Calculated properties

compound  symmetry  theory  result
Ba2Cl2MgS2  I4/mmm  DFT-PBEsol  hole mass (harmonic mean over directions) 0.789 m_e; shear modulus (Hill average) 19.06 GPa; Young's modulus (Hill average) 49.69 GPa; elastic constant C11 82.46 GPa; elastic constant C12 20.45 GPa
GePd3Sr2  R-3m  MACE-MPA-0 (machine-learned potential)  energy of formation -0.69 eV/atom
AlNbO4  I-4m2  DFT-HSE06  highest zone-centre vibration of the computed cell 947.6 cm⁻¹
HgPbCl6  R-3  DFT-PBEsol  elastic constant C33 41.35 GPa; elastic constant C44 7.07 GPa; Poisson's ratio (Hill average) 0.344; longitudinal speed of sound in a polycrystal 2.366 km/s; transverse speed of sound in a polycrystal 1.155 km/s; elastic Debye temperature 130.0 K